formula & case & method & remark & result \\
\hline
clean Si(001)-2×1, strained by +1.5% in its plane & neutral N atom on Si's site, 2.44 nm² cell & HSE06-D3(BJ)//r2SCAN+rVV10 & r2SCAN+rVV10 missed its lab check; includes a rearrangement of the surface; its electronic state is in doubt; the dopant has lost some of that site's bonds & segregation energy from the ninth to the second atomic layer, negative if favourable -0.89 eV \\
adsorbate-free diamond(001)-2×1 & neutral Si atom on C's site, 1.01 nm² supercell & HSE06-D3(BJ)//r2SCAN+rVV10 & r2SCAN+rVV10 missed its lab check & segregation energy from the ninth to the second atomic layer, negative if favourable -2.32 eV; ΔE_seg (L9 → L4, trough site between dimer rows), <0 favourable -1.46 eV; ΔE(9→6), negative when favorable -0.07 eV \\